r²SCAN gives the (001) triclinic AuSi₂₉N₄₀ surface (space group P1) a specific surface energy of 2.15 J m-2. r²SCAN predicts that the (201) surface of Sc3CoGe2 (space group Pnma) has a specific surface energy of 1.39 J m-2. GGA-PBEsol gives the (112̄0) rhombohedral HfNi₆Si₄ surface (space group R3̄m) (spin polarisation off) a specific surface energy of 2.07 J m-2. r²SCAN predicts that the (100) tetragonal Y₄ThPd₁₅ surface (space group P4/mmm) has a specific surface energy of 1.71 J m-2.